Calculated properties

We ran LDA on ordered TiSe$_{1.5}$Te$_{0.5}$ (space group P$\bar{6}$m2) (ε_[0001] = -1.2%, uniaxial) and found that its density of states within about 0.4 eV of the Fermi level is 0.675 states/eV per atom.
When Ni$_{10}$Se$_{4}$SiSn (space group Cmmm) (-2.4% [001] uniaxial strain, lateral dimensions fixed) is calculated with r2SCAN+rVV10, the density of states within about 0.4 eV of the Fermi level is 0.556 states/eV per atom, the energy relative to the unstrained cell is 4.458 meV/atom and the uniaxial stress, positive in tension is -4.314 GPa.